DFT results

CaScGa (space group #62) was studied in r2SCAN meta-GGA, where its distance to the next valence band equals 0.00 eV.
RbLiNd2S4 (space group Cmcm) was studied in r2SCAN+rVV10, where its distance to the next valence band equals 0.00 eV.
Ba2La2ZnW2O12 (space group #148) was studied in r2SCAN meta-GGA, where its distance to the next valence band equals 0.00 eV.
Within r2SCAN+rVV10, C14H17BrCl2N2S (space group #2) is found to have a distance to the next valence band of 0.00 eV.